[DFT (r2SCAN)] ZrMoN2 (Pnma, no. 62), (112) slab: work function = 4.06 eV
[DFT (r2SCAN)] La3Bi3O11 (Pn-3, no. 201), (111) slab: work function = 4.35 eV
[r2SCAN+rVV10] Sr4GaSb (Pnma, no. 62), (001) slab: work function = 2.39 eV
[DFT (r2SCAN)] Mo2IrB2 (Pnnm, no. 58), (221) slab: work function = 4.93 eV
[r2SCAN+rVV10] GaPb2Sb (I-42d, no. 122), (103) slab: work function = 4.11 eV
[DFT (r2SCAN)] Ni2VAl (Fm-3m), (110) surface, no spin: work function = 4.61 eV
[DFT (r2SCAN)] CoNi (R-3m, no. 166), (02-21) slab: work function = 4.69 eV
[DFT (r2SCAN)] Ta8Sn (R-3), (2-1-13) surface: work function = 4.67 eV
[r2SCAN+rVV10] ZrAsTe (Immm, no. 71), (010) slab: work function = 5.06 eV
[DFT (r2SCAN)] WGe2 (Pnma), (102) surface: work function = 4.50 eV
[DFT (r2SCAN)] Fe4Co (I4/mmm, no. 139), (118) slab: work function = 4.01 eV
[DFT (r2SCAN)] Co4OsAl (C2/m, no. 12), (101) slab: work function = 4.92 eV